Simulation summary

compound  space group  case  functional  remark  result
Mg₄PtSi₂(112̄0)  R3̄m  8.8 Å slab  r2SCAN+SOC  -  E_vac − E_F 3.92 eV
rocksaline MgMoN₂  -  substitutional Sr impurity at the Mo site, substituted fraction x = 1/8  HSE06 hybrid DFT  doubtful  total magnetic moment per cell 2.222 μ_B; max. atomic spin moment m_s 0.407 μ_B
Hf3S2SeTe3  R3  -  r2SCAN+D3(BJ)  -  cell parameter a 6.614 Å; lattice constant c 19.30 Å; mass density 7.230 g/cm3; average nearest-neighbor distance ⟨d_NN⟩ 2.665 Å; average interlayer spacing 6.434 Å
Ti₄CuAl₃(112̄0)  R3m  4.3 Å slab  PBEsol+DMFT  -  maximum long-time d-shell magnetic moment in the paramagnetic phase 0.646 μ_B; maximum instantaneous local moment of a d shell 1.759 μ_B; mass enhancement m*/m 1.389